With hybrid DFT (HSE06), we obtain for Ca2La2MgTi3O12 [P1] a computed energy band gap of 3.97 eV.

Calculations on Bf-titanium monoboride with r²SCAN, with faces that a learned potential relaxed and DFT didn't yield a formation energy of a 5 nm nanoparticle from MLIP-relaxed slabs (no DFT relaxation) of -0.626 eV/atom.

With r²SCAN+rVV10, we obtain for Ba7 N6 Ti1 [Pbcn] a formation energy per atom of -0.95 eV/atom.

With HSE06 with spin-orbit coupling where it matters, over all directions, we obtain for Bi1 Mg1 O3 [R3] a me* of 1.09 m_e.

Calculations on Co5 Fe11 [P4/mmm] with DFT (r2SCAN) yield a rigidity modulus of 110 GPa and a tensile modulus of 278 GPa.

Calculations on orthorhombic palladium disulfide with rev-vdW-DF2 yield a total magnetic moment per atom of 0.00 μ_B/atom.

With hybrid DFT (HSE06), we obtain for Co1 I12 Tb7 [R-3] (remark: 4f levels left out) a computed energy band gap of 0.75 eV.

With DFT (r2SCAN), we obtain for CaRu4Bi12 [Im-3] a rigidity modulus of 29 GPa and a tensile modulus of 78 GPa.

With hybrid DFT (HSE06), we obtain for Ag1 Cu7 In8 S16 [I-4] a ρ_calc of 4.70 g/cm^3 and an E_hull (compound itself excluded from the hull) of 4 meV/atom.

Calculations on Cd9 Mg2 Sr1 [I4_1/amd] with DFT (r2SCAN) yield a volume per atom of 23.0 Å³ per atom.

Calculations on the (001) face of Li2ZrO3 (lithium metazirconate) [C2/m] with DFT (r2SCAN) yield a valence band maximum below the vacuum level of 5.12 eV.

With G0W0@HSE06 (with r²SCAN's spin-orbit coupling added), we obtain for Ba3 O6 Sb2 [P-1] (start: HSE06) a smallest direct quasiparticle gap from G0W0 on top of HSE06, including SOC of 5.00 eV and a G0W0+SOC offset of the lowest direct gap above the band gap (HSE06 starting point) of 0.04 eV.

Calculations on Bi8 O48 Pb1 Sr16 Y7 [P-1] with r²SCANh yield a formation energy per atom of -2.56 eV/atom.

Calculations on a neutral missing silicon atom in Nb1 O4 Si1 [I4_1/a] with DFT (r2SCAN) yield a M_tot(with vacancy) − M_tot(pristine) of 4 μB.

With DFT (r2SCAN), we obtain for Ca1 Cr1 In1 Se4 [Imma] a rigidity modulus of 12 GPa and a tensile modulus of 35 GPa.

With RPBE, we obtain for Nb4CoGe [P4/mcc] (remark: +1.41 eV and +1.16 eV on other faces) a hydrogen adsorption energy minus nitrogen adsorption energy calculated with the RPBE functional of 1.54 eV.